Calculated properties

Task: estimate the rigid-ion Morse (force field) result for MgMnO2 in P21/m, No. 11 (under +0.75% shear between [100] and [010]).
Answer: strain energy per atom 0.153 meV per atom and τ 0.639 GPa

Task: estimate the PET-OMat-S (machine-learned potential) result for LaPtPd2Ga2 in Cmmm, No. 65 (biaxial ε∥ = -3.6%, (010) plane).
Answer: strain energy per atom 33.18 meV per atom and ⟨σ∥⟩ (tension positive) -8.099 GPa

Q: What does PBEsol give for h-ZrRuP in P-62m, No. 189 (biaxial ε∥ = -1%, (11-20) plane)?
A: The strain energy per atom is 3.648 meV per atom and the ⟨σ∥⟩ (tension positive) is -4.003 GPa.

Q: What does CHGNet 0.3.0 (machine-learned potential) give for delafossite ScCuO2 in R-3m, No. 166 (+4.5% (0001) biaxial strain, out-of-plane dimension fixed)?
A: The strain energy per atom is 34.06 meV per atom and the ⟨σ∥⟩ (tension positive) is 8.756 GPa.

Q: What does SevenNet-0 (machine-learned potential) give for Sr2UCu2S5 in C2/m (+1.5% shear strain between [001] and [010])?
A: The strain energy per atom is 0.258 meV per atom and the τ is 0.254 GPa.

Q: What does PET-OMat-S (machine-learned potential) give for Cu2FeAlO4 in P-3m1, No. 164 (biaxial ε∥ = +1%, (10-10) plane)?
A: The strain energy per atom is 2.520 meV per atom and the ⟨σ∥⟩ (tension positive) is 3.768 GPa.

Task: estimate the PBEsol result for Hg3Cu7 in C2/m, No. 12 (uniaxially strained by +3% along [001], zero transverse strain) (remark: doubtful).
Answer: strain energy per atom 6.205 meV per atom

Task: estimate the r²SCAN result for Fe5Si7 in I4mm, No. 107 (-3% (001) biaxial strain, out-of-plane dimension fixed) (remark: doubtful).
Answer: strain energy per atom 36.22 meV per atom and ⟨σ∥⟩ (tension positive) -16.26 GPa

Task: estimate the PET-OMat-S+D3(BJ) (machine-learned potential) result for Bi2SbTe3 in P-3m1 (-4.5% uniaxial strain along [0001]).
Answer: strain energy per atom 4.825 meV per atom and longitudinal stress in uniaxial tension (+) or compression (−) -1.083 GPa

Q: What does r²SCAN give for ordered Al0.25In0.5Ga0.25P0.75Sb0.25 in Pm, No. 6 (biaxial ε∥ = -0.8%, (001) plane)?
A: The strain energy per atom is 1.527 meV per atom and the ⟨σ∥⟩ (tension positive) is -1.235 GPa.

Task: estimate the PET-MAD-S 1.6 (machine-learned potential) result for monoclinic ZrO2 (under +1.5% shear between [010] and [100]).
Answer: strain energy per atom 1.011 meV per atom and τ 1.827 GPa

Task: estimate the SevenNet-l3i5+D3(BJ) (machine-learned potential) result for ordered Ga0.625Al0.375Se0.625S0.375 in P3m1, No. 156 (+1.5% uniaxial deformation along [1-100]).
Answer: strain energy per atom 1.208 meV per atom and longitudinal stress in uniaxial tension (+) or compression (−) 1.108 GPa

Task: estimate the PBEsol result for CrPt4Ni3 in I4/mmm, No. 139 (-1.2% uniaxial deformation along [001]).
Answer: strain energy per atom 1.224 meV per atom and longitudinal stress in uniaxial tension (+) or compression (−) -2.345 GPa

Q: What does MACE-MPA-0 (machine-learned potential) give for BaGa2B2O7 in Cmcm (-4.5% biaxial strain in the (001) plane)?
A: The strain energy per atom is 34.45 meV per atom and the ⟨σ∥⟩ (tension positive) is -9.878 GPa.

Task: estimate the PBEsol result for Hf2Ge in I4/mcm, No. 140 (-3% uniaxial deformation along [110]).
Answer: strain energy per atom 12.04 meV per atom and longitudinal stress in uniaxial tension (+) or compression (−) -6.951 GPa

Task: estimate the PET-OMat-S+D3(BJ) (machine-learned potential) result for Na4Y2ScInS8 in C2/m, No. 12 (biaxial ε∥ = +2%, (100) plane).
Answer: strain energy per atom 5.824 meV per atom and ⟨σ∥⟩ (tension positive) 2.111 GPa